{"formula": "La₂SnO₄", "sg": "C2/c, #15", "xc": "r²SCAN+rVV10", "formation enthalpy [eV atom⁻¹]": -3.10}